compound; space group; system; method; remark; result
Ti3GaC; Cmmm; neutral Ti vacancy (site 3 of 3), 30-atom cell; AM05; -; density of states within about 0.4 eV of the Fermi level 0.704 states/eV per atom
strontium silver germanide Sr2Ag2Ge; -; (010)-oriented slab, ≈12-Å-thick layer with the outermost Ag substituted by Au, indices in the ordered crystal's lattice basis; DFT (r2SCAN); -; calculated band gap 0.00 eV
Sr-Au-Ga compound SrAu2Ga; P63/mmc, hexagonal; -; PET-OMAD-S (machine-learned potential); -; formation energy -0.56 eV per atom
calcium yttrium arsenide CaY2As2; P4/mbm, tetragonal; (100) surface plane, d_slab = 3.9 Å; DFT (r2SCAN); -; "mean distance to the nearest neighbour 2.830 Å; distance between the film's outermost nuclei 2.700 Å; shortest distance between two atoms 2.823 Å"
Nb5B2As; Fmmm, orthorhombic; neutral interstitial boron (B_i), 32-atom simulation cell, with respect to the elemental phases; rev-vdW-DF2; doubtful: it includes the strain energy of another functional's geometry; formation energy 2.25 eV
VOF2; P1, triclinic; -; LDA+U; -; largest spin moment on one atom 1.625 μB
strontium tin oxide Sr2SnO4; P42/ncm, tetragonal; titanium at the tin position (Ti_Sn), 1 out of 4; hybrid DFT (HSE06); -; "lattice constant a 5.702 Å; lattice constant c 12.48 Å; mean distance from the doped site to its 6 nearest neighbours 1.968 Å; change in volume per atom -2.304 %"
rhodium cobalt sulfide RhCo8S8; I4/mmm, tetragonal; tin at the cobalt position (Sn_Co), 1 out of 16; r²SCAN+rVV10; -; density of states within about 0.4 eV of the Fermi level 0.518 states/eV per atom
NaNiO6I; P312, trigonal; -; HISS; -; calculated smallest direct gap 4.124 eV
AlGa3Bi4S8; P-1; -; MACE-MPA-0 (machine-learned potential); -; formation energy -0.51 eV per atom
Y-Ru-Ga compound YRuGa; P-6m2, hexagonal; neutral gallium monovacancy (V_Ga), supercell size: 36 atoms; DFT-PBEsol; -; density of states within about 0.4 eV of the Fermi level 0.634 states/eV per atom
Ca3PClBr2; P4/mmm, tetragonal; -; DFT-PBEsol; -; "elastic constant C44 18.80 GPa; Poisson's ratio (Hill average) 0.233; longitudinal speed of sound in a polycrystal 5.031 km/s; transverse speed of sound in a polycrystal 2.967 km/s; elastic Debye temperature 325.7 K"
Ba-Cd compound Ba2Cd; I4/mmm, tetragonal; (110) surface plane, d_slab = 11.9 Å; DFT (r2SCAN); -; work function 2.46 eV
La-Ti-Ir-Ga compound LaTiIr2Ga; I-4m2, tetragonal; (100) surface plane, d_slab = 6.1 Å; DFT-PBEsol; -; work function 3.83 eV
Al4PAsSb2; Cm; (010) surface, 6.2 Å film; HSEsol; -; calculated band gap 0.72 eV
Rb2NiS2; Immm; (100) surface, 10.3 Å film; hybrid DFT (HSE06); -; calculated band gap 0.68 eV
In3PAs2; I-4m2, tetragonal; (100) surface plane, d_slab = 4.3 Å; DFT (r2SCAN); -; "mean distance to the nearest neighbour 2.543 Å; distance between the film's outermost nuclei 3.410 Å; shortest distance between two atoms 2.479 Å"
Pt2SSe3; -; neutral antisite platinum on the selenium sublattice (Pt_Se) (site 1 of 2) in a sheet, supercell size: 24 atoms; HISS; -; "calculated widest gap near the Fermi level 2.266 eV; calculated gap between filled and empty levels 2.266 eV"
Ti6BP2; P-62m; neutral H interstitial, 27-atom cell; DFT (r2SCAN); -; largest shift of a host atom 0.080 Å
Ru-Cu-Al compound Ru2CuAl3; Pmma, orthorhombic; -; hybrid DFT (HSE06); doubtful: it includes the strain energy of another functional's geometry; formation energy -0.71 eV per atom
In2Te; C2/m; (010) surface, 10.9 Å film; DFT-PBEsol; -; "mean distance to the nearest neighbour 2.976 Å; distance between the film's outermost nuclei 8.899 Å; shortest distance between two atoms 2.917 Å"
barium calcium arsenide BaCaAs2; P-6m2, hexagonal; (11-20) surface plane, d_slab = 9.5 Å; hybrid DFT (HSE06); -; ionization potential 2.78 eV
gallium telluride Ga2Te5; I4/m, tetragonal; chlorine at the gallium position (Cl_Ga), 1 out of 8; N12; doubtful: it includes the strain energy of another functional's geometry; substitution energy 2.08 eV
MoVS4; Cm; sheet, 1 layer; r²SCAN+D3(BJ); -; "mean distance to the nearest neighbour 2.358 Å; height between the outermost atoms 3.027 Å; lattice constant a 3.172 Å; lattice constant b 5.515 Å"
MnBiS2Cl; Pnma, orthorhombic; (010) surface plane, d_slab = 7.7 Å; DFT-PBEsol; not the ground state; surface energy 0.39 J/m²
barium tungsten oxide Ba3WO6; C2/m, monoclinic; (010) surface plane, d_slab = 6.1 Å; hybrid DFT (HSE06); -; ionization potential 5.10 eV
Ta-Pd-Zn compound TaPd5Zn4; P4/mmm, tetragonal; neutral zinc monovacancy (V_Zn) (site 1 of 2), supercell size: 40 atoms; HISS; -; density of states within about 0.4 eV of the Fermi level 0.267 states/eV per atom
Ca-Pt-Cu-Al compound Ca2Pt3CuAl4; P-4m2, tetragonal; neutral antisite aluminum on the platinum sublattice (Al_Pt) (4-fold site), 30-atom simulation cell, with respect to the elemental phases; DFT-PBEsol; doubtful: it relaxed to a cell whose proportions differ from the given one's by over 8%; formation energy 1.71 eV
zirconium titanium tin selenide ZrTi2SnSe8; -; neutral selenium monovacancy (V_Se) (next to 1 Sn and 2 Ti) in a sheet, supercell size: 24 atoms; HSEsol; -; "calculated widest gap near the Fermi level 0.972 eV; calculated gap between filled and empty levels 0.972 eV"
WSTe; F-43m; (001) surface, 10.2 Å film; MACE-MPA-0 (machine-learned potential); -; surface energy 0.44 J/m²
Al8P6AsSb; Amm2, orthorhombic; neutral aluminum monovacancy (V_Al) (next to 1 As and 3 P), 32-atom simulation cell, with respect to the elemental phases; r²SCAN+SOC; doubtful: it includes the strain energy of another functional's geometry; formation energy 4.95 eV
InSb-IV; Cmcm; -; DFT (LDA); -; density of states within about 0.4 eV of the Fermi level 0.371 states/eV per atom